Computed values

- diamond cubic silicon, Tl at a substitutional site, charge 0, spin 1/2, about C3v symmetry, nucleus: Si with 4 Si at 2.35 to 2.36 Å, 3.71 Å from the atom with the most spin, mean of 3 alike: DD-PBE0 on HSE06 geometries (remark: probably depends on the cell's size) Voronoi spin population of the atom 0.028 electrons